DFT results

Task: estimate the harmonic transition-state theory on optB88-vdW//rev-vdW-DF2 result for the elementary step SiBr2I2* + * → SiBrI2* + Br* on Mo3Si(110) with Si termination (remark: the same calculation in rev-vdW-DF2 missed its lab check on barriers; no saddle, and the path may rise further).
Answer: log10 of the rate constant of the forward reaction in s⁻¹ at 200 °C 10.4, log10 of the rate constant of the forward reaction in s⁻¹ at 300 °C 10.8, log10 of the rate constant of the forward reaction in s⁻¹ at 400 °C 11.1, log10 of the reverse rate coefficient in s⁻¹ per surface site at 300 °C, for unit coverages of the reacting species 6.4 and base-10 logarithm of the reactive sticking coefficient at 300 °C 0.0

Q: What does harmonic transition-state theory on rev-vdW-DF2 give for the BH3* + F* → BH2* + HF* step on the (211) surface of Ir (remark: this method missed its lab check on barriers; an earlier saddle may be higher)?
A: The log10 k_fwd (s⁻¹ per site, unit coverages) at 200 °C is 7.0, the log10 k_fwd (s⁻¹ per site, unit coverages) at 300 °C is 8.2, the log10 k_fwd (s⁻¹ per site, unit coverages) at 400 °C is 9.0 and the log10 of the reverse rate coefficient in s⁻¹ per surface site at 300 °C, for unit coverages of the reacting species is 7.8.

Task: estimate the harmonic transition-state theory on RPBE//rev-vdW-DF2 result for the reaction BC* → B* + C* on Si-terminated tetragonal WSi2(112) (remark: the surface itself rearranges).
Answer: log10 of the rate constant of the forward reaction in s⁻¹ at 200 °C -6.1, log10 of the rate constant of the forward reaction in s⁻¹ at 300 °C -2.8 and log10 of the rate constant of the forward reaction in s⁻¹ at 400 °C -0.4

Q: What does harmonic transition-state theory on RPBE//rev-vdW-DF2 give for the reaction Rh(hfac)(CO)2* + O* → Rh(CO)2* + CF3C(O)2CHC(CF3)O* on Rh(111) (hfac: hexafluoroacetylacetonate) (remark: the saddle is only one stage's, and another may be higher; DFT didn't follow the whole path)?
A: The log10 k_fwd (s⁻¹ per site, unit coverages) at 200 °C is -1.2, the log10 k_fwd (s⁻¹ per site, unit coverages) at 300 °C is 1.2, the log10 k_fwd (s⁻¹ per site, unit coverages) at 400 °C is 2.8 and the log10 of the reverse rate coefficient in s⁻¹ per surface site at 300 °C, for unit coverages of the reacting species is 8.3.

Task: estimate the harmonic transition-state theory on rev-vdW-DF2 result for the dissociation of adsorbed HCOOH into adsorbed COOH and H on CH2CHCH2-precovered Mo(110) (2.7 CH2CHCH2 per nm²) (lateral cell area: 1.12 nm²) (remark: this method missed its lab check on clean surfaces' barriers).
Answer: log10 of the rate constant of the forward reaction in s⁻¹ at 200 °C 12.6, log10 of the rate constant of the forward reaction in s⁻¹ at 300 °C 12.7, log10 of the rate constant of the forward reaction in s⁻¹ at 400 °C 12.9 and log10 of the reverse rate coefficient in s⁻¹ per surface site at 300 °C, for unit coverages of the reacting species 4.4

Q: What does harmonic transition-state theory on rev-vdW-DF2 give for the reaction CH3CHCHC* → CH3CCHC* + H* on Al/Ir-terminated IrAl(110) (remark: this method missed its lab check on barriers)?
A: The log10 of the rate constant of the forward reaction in s⁻¹ at 200 °C is 4.3, the log10 of the rate constant of the forward reaction in s⁻¹ at 300 °C is 5.9, the log10 of the rate constant of the forward reaction in s⁻¹ at 400 °C is 7.0 and the log10 of the reverse rate coefficient in s⁻¹ per surface site at 300 °C, for unit coverages of the reacting species is 4.1.

Q: What does harmonic transition-state theory on r²SCAN+rVV10//rev-vdW-DF2 give for the reaction Co(acac)3* + H* → Co(acac)2* + Hacac* on Co/Si-terminated CoSi(100) (Hacac: acetylacetone (enol), acac: acetylacetonate) (remark: the same calculation in rev-vdW-DF2 missed its lab check on barriers; the energy of spin polarization is rev-vdW-DF2's; the saddle is only one stage's, and another may be higher; DFT didn't follow the whole path; the slab's lower magnetic state isn't used)?
A: The log10 k_fwd (s⁻¹ per site, unit coverages) at 200 °C is 2.2, the log10 k_fwd (s⁻¹ per site, unit coverages) at 300 °C is 4.2, the log10 k_fwd (s⁻¹ per site, unit coverages) at 400 °C is 5.5 and the log10 of the reverse rate coefficient in s⁻¹ per surface site at 300 °C, for unit coverages of the reacting species is -5.0.

Task: estimate the harmonic transition-state theory on rev-vdW-DF2 result for CH2CHC* → CH2* + CHC* over the Si-terminated (011) facet of PtSi (b < a < c) (remark: this method missed its lab check on barriers).
Answer: log10 of the rate constant of the forward reaction in s⁻¹ at 200 °C -1.4, log10 of the rate constant of the forward reaction in s⁻¹ at 300 °C 1.4, log10 of the rate constant of the forward reaction in s⁻¹ at 400 °C 3.4 and log10 of the reverse rate coefficient in s⁻¹ per surface site at 300 °C, for unit coverages of the reacting species 5.9

Q: What does harmonic transition-state theory on optB88-vdW//rev-vdW-DF2 give for the elementary step CH3CH(CH3)NCHCH* + * → CH3C(CH3)NCHCH* + H* on NiSi2(111) with Si termination (remark: the same calculation in rev-vdW-DF2 missed its lab check on barriers)?
A: The log10 of the rate constant of the forward reaction in s⁻¹ at 200 °C is -1.1, the log10 of the rate constant of the forward reaction in s⁻¹ at 300 °C is 1.3, the log10 of the rate constant of the forward reaction in s⁻¹ at 400 °C is 2.9 and the log10 of the reverse rate coefficient in s⁻¹ per surface site at 300 °C, for unit coverages of the reacting species is 8.5.

Q: What does harmonic transition-state theory on RPBE//rev-vdW-DF2 give for CHC* dissociation to C2* + H* over the hexagonal MoSi2(10-11) surface with Si termination (remark: the barrier may be too low, as DFT didn't follow the whole path)?
A: The log10 of the rate constant of the forward reaction in s⁻¹ at 200 °C is -4.2, the log10 of the rate constant of the forward reaction in s⁻¹ at 300 °C is -1.0, the log10 of the rate constant of the forward reaction in s⁻¹ at 400 °C is 1.2 and the log10 of the reverse rate coefficient in s⁻¹ per surface site at 300 °C, for unit coverages of the reacting species is 7.2.

Q: What does harmonic transition-state theory on optB88-vdW//rev-vdW-DF2 give for the bond-breaking step H2O* → OH* + H* on oxygen-precovered ruthenium (0001), 7.9 O nm⁻² (lateral cell area: 1.02 nm²) (remark: the same calculation in rev-vdW-DF2 missed its lab check on clean surfaces' barriers)?
A: The log10 of the rate constant of the forward reaction in s⁻¹ at 200 °C is 2.5, the log10 of the rate constant of the forward reaction in s⁻¹ at 300 °C is 4.3, the log10 of the rate constant of the forward reaction in s⁻¹ at 400 °C is 5.6, the log10 of the reverse rate coefficient in s⁻¹ per surface site at 300 °C, for unit coverages of the reacting species is 8.8 and the log10 of the reactive sticking probability at 300 °C, assuming no blocking by the layer is -5.4.

Task: estimate the harmonic transition-state theory on rev-vdW-DF2 result for the reaction NbHCp2* → NbCp2* + H* on Si-terminated NbSi2(10-12) (remark: this method missed its lab check on barriers; the surface itself rearranges; the barrier may be far too high, as the path may not begin at the reactant's lowest pose).
Answer: log10 of the rate constant of the forward reaction in s⁻¹ at 200 °C 4.1, log10 of the rate constant of the forward reaction in s⁻¹ at 300 °C 5.7, log10 of the rate constant of the forward reaction in s⁻¹ at 400 °C 6.8 and log10 of the reverse rate coefficient in s⁻¹ per surface site at 300 °C, for unit coverages of the reacting species 5.2

Task: estimate the harmonic transition-state theory on rev-vdW-DF2 result for AlHCl2(ads) → AlHCl(ads) + Cl(ads) on CoAl(110) with mixed Al/Co termination (remark: this method missed its lab check on barriers).
Answer: log10 of the rate constant of the forward reaction in s⁻¹ at 200 °C 11.1, log10 of the rate constant of the forward reaction in s⁻¹ at 300 °C 11.3, log10 of the rate constant of the forward reaction in s⁻¹ at 400 °C 11.5, log10 of the reverse rate coefficient in s⁻¹ per surface site at 300 °C, for unit coverages of the reacting species 8.8 and base-10 logarithm of the reactive sticking coefficient at 300 °C 0.0

Task: estimate the harmonic transition-state theory on optB88-vdW//rev-vdW-DF2 result for the reaction CHNH2* → NH2* + CH* on Cu(111) (remark: the same calculation in rev-vdW-DF2 missed its lab check on barriers).
Answer: log10 of the rate constant of the forward reaction in s⁻¹ at 200 °C -1.6, log10 of the rate constant of the forward reaction in s⁻¹ at 300 °C 0.8, log10 of the rate constant of the forward reaction in s⁻¹ at 400 °C 2.4 and log10 of the reverse rate coefficient in s⁻¹ per surface site at 300 °C, for unit coverages of the reacting species 5.3

Q: What does harmonic transition-state theory on optB88-vdW//rev-vdW-DF2 give for the reaction NHNH* → 2 NH* on Mo/N-terminated β-Mo2N(001) (remark: the same calculation in rev-vdW-DF2 missed its lab check on barriers)?
A: The log10 of the rate constant of the forward reaction in s⁻¹ at 200 °C is 3.0, the log10 of the rate constant of the forward reaction in s⁻¹ at 300 °C is 4.9, the log10 of the rate constant of the forward reaction in s⁻¹ at 400 °C is 6.3, the log10 of the reverse rate coefficient in s⁻¹ per surface site at 300 °C, for unit coverages of the reacting species is -8.5 and the base-10 logarithm of the reactive sticking coefficient at 300 °C is 0.0.

Task: estimate the harmonic transition-state theory on optB88-vdW//rev-vdW-DF2 result for the elementary step *NH3 → *NH2 + *H on the Ni/Si-terminated (010) facet of NiSi in the cell setting with b < a < c (remark: the same calculation in rev-vdW-DF2 missed its lab check on barriers).
Answer: log10 of the rate constant of the forward reaction in s⁻¹ at 200 °C 8.0, log10 of the rate constant of the forward reaction in s⁻¹ at 300 °C 8.8, log10 of the rate constant of the forward reaction in s⁻¹ at 400 °C 9.4, log10 of the reverse rate coefficient in s⁻¹ per surface site at 300 °C, for unit coverages of the reacting species 5.2 and base-10 logarithm of the reactive sticking coefficient at 300 °C 0.0

Task: estimate the harmonic transition-state theory on optB88-vdW//rev-vdW-DF2 result for the formation of HBr* and Al* from AlBr* and H* on the Al-terminated Al3Ta (110) facet (remark: the same calculation in rev-vdW-DF2 missed its lab check on barriers; the surface itself rearranges; only an estimate, as no saddle converged).
Answer: log10 k_fwd (s⁻¹ per site, unit coverages) at 200 °C 1.7, log10 k_fwd (s⁻¹ per site, unit coverages) at 300 °C 4.0 and log10 k_fwd (s⁻¹ per site, unit coverages) at 400 °C 5.6

Q: What does harmonic transition-state theory on rev-vdW-DF2 give for the reaction CH2CHC* + O* → CHCHC* + OH* on Co(0001) (remark: this method missed its lab check on barriers)?
A: The log10 k_fwd (s⁻¹ per site, unit coverages) at 200 °C is 1.6, the log10 k_fwd (s⁻¹ per site, unit coverages) at 300 °C is 3.6, the log10 k_fwd (s⁻¹ per site, unit coverages) at 400 °C is 5.0 and the log10 of the reverse rate coefficient in s⁻¹ per surface site at 300 °C, for unit coverages of the reacting species is 5.4.

Task: estimate the harmonic transition-state theory on r²SCAN+rVV10//rev-vdW-DF2 result for the reaction CH2CCHCC* → CHCCHCC* + H* on Sc/Si-terminated ScSi(010) (axes c < a < b) (remark: the same calculation in rev-vdW-DF2 missed its lab check on barriers).
Answer: log10 of the rate constant of the forward reaction in s⁻¹ at 200 °C 2.8, log10 of the rate constant of the forward reaction in s⁻¹ at 300 °C 4.6, log10 of the rate constant of the forward reaction in s⁻¹ at 400 °C 5.9 and log10 of the reverse rate coefficient in s⁻¹ per surface site at 300 °C, for unit coverages of the reacting species 4.3

Task: estimate the harmonic transition-state theory on optB88-vdW//rev-vdW-DF2 result for the surface reaction CH3CH2CH* → CH3CH2C* + H* on the Ni-terminated δ-Ni2Si(100) surface (axes b < a < c) (remark: the same calculation in rev-vdW-DF2 missed its lab check on barriers).
Answer: log10 of the rate constant of the forward reaction in s⁻¹ at 200 °C 5.6, log10 of the rate constant of the forward reaction in s⁻¹ at 300 °C 6.9, log10 of the rate constant of the forward reaction in s⁻¹ at 400 °C 7.8 and log10 of the reverse rate coefficient in s⁻¹ per surface site at 300 °C, for unit coverages of the reacting species 9.6

Q: What does harmonic transition-state theory on r²SCAN+rVV10//rev-vdW-DF2 give for the reaction Al(CH3CH(CH2)CH3)3Cl* + Ti(CH3)Cl2* → Al(CH3CH(CH2)CH3)2Cl* + Ti(CH3CH(CH2)CH3)(CH3)Cl2* on Al-terminated γ-TiAl(110) (remark: the same calculation in rev-vdW-DF2 missed its lab check on barriers; the energy of spin polarization is rev-vdW-DF2's; the slab's lower magnetic state isn't used)?
A: The log10 k_fwd (s⁻¹ per site, unit coverages) at 200 °C is 2.7, the log10 k_fwd (s⁻¹ per site, unit coverages) at 300 °C is 4.4 and the log10 k_fwd (s⁻¹ per site, unit coverages) at 400 °C is 5.5.

Task: estimate the harmonic transition-state theory on r²SCAN+rVV10//rev-vdW-DF2 result for the reaction TiCpCl3* + Si* → TiCpCl2* + SiCl* on Si-terminated C54-TiSi2(111) (remark: the same calculation in rev-vdW-DF2 missed its lab check on barriers; the surface itself rearranges; the barrier may be too low, as DFT didn't follow the whole path; DFT didn't follow the whole path; the saddle is mainly another motion than the bond's breaking).
Answer: log10 k_fwd (s⁻¹ per site, unit coverages) at 200 °C 7.0, log10 k_fwd (s⁻¹ per site, unit coverages) at 300 °C 7.7, log10 k_fwd (s⁻¹ per site, unit coverages) at 400 °C 8.3 and log10 of the reverse rate coefficient in s⁻¹ per surface site at 300 °C, for unit coverages of the reacting species 5.7

Q: What does harmonic transition-state theory on optB88-vdW//rev-vdW-DF2 give for the elementary step SiH4(ads) + Br(ads) → SiH3(ads) + HBr(ads) on the Si-terminated (10-12) surface of TaSi2 (remark: the same calculation in rev-vdW-DF2 missed its lab check on barriers; only an estimate, as no saddle converged)?
A: The log10 k_fwd (s⁻¹ per site, unit coverages) at 200 °C is -2.1, the log10 k_fwd (s⁻¹ per site, unit coverages) at 300 °C is 0.7, the log10 k_fwd (s⁻¹ per site, unit coverages) at 400 °C is 2.7 and the log10 of the reverse rate coefficient in s⁻¹ per surface site at 300 °C, for unit coverages of the reacting species is 7.9.

Q: What does harmonic transition-state theory on r²SCAN+rVV10//rev-vdW-DF2 give for the elementary step CH4* + * → CH3* + H* on Mo5Si3(110) with Si termination (remark: the same calculation in rev-vdW-DF2 missed its lab check on barriers)?
A: The log10 of the rate constant of the forward reaction in s⁻¹ at 200 °C is -0.3, the log10 of the rate constant of the forward reaction in s⁻¹ at 300 °C is 1.4, the log10 of the rate constant of the forward reaction in s⁻¹ at 400 °C is 2.6, the log10 of the reverse rate coefficient in s⁻¹ per surface site at 300 °C, for unit coverages of the reacting species is 0.9 and the base-10 logarithm of the reactive sticking coefficient at 300 °C is -9.7.

Task: estimate the harmonic transition-state theory on optB88-vdW//rev-vdW-DF2 result for the elementary step SiHCl3* + * → SiCl3* + H* on Ni(111) (remark: the same calculation in rev-vdW-DF2 missed its lab check on barriers; the path may rise further; it probably has a faster way to split; only an estimate, as no saddle converged; further bonds break past the saddle).
Answer: log10 of the rate constant of the forward reaction in s⁻¹ at 200 °C 9.4, log10 of the rate constant of the forward reaction in s⁻¹ at 300 °C 9.9, log10 of the rate constant of the forward reaction in s⁻¹ at 400 °C 10.2, log10 of the reverse rate coefficient in s⁻¹ per surface site at 300 °C, for unit coverages of the reacting species -1.7 and base-10 logarithm of the reactive sticking coefficient at 300 °C -1.5

Q: What does harmonic transition-state theory on RPBE//rev-vdW-DF2 give for the reaction Ir(CH3C(O)CHC(CH2)O)(CO)2* → Ir(CO)2* + CH3C(O)CHC(CH2)O* on Si-terminated IrSi(011) (axes b < a < c) (remark: a bond is so stretched that an adsorbate may be little more than its pieces)?
A: The log10 of the rate constant of the forward reaction in s⁻¹ at 200 °C is 7.7, the log10 of the rate constant of the forward reaction in s⁻¹ at 300 °C is 8.5 and the log10 of the rate constant of the forward reaction in s⁻¹ at 400 °C is 9.1.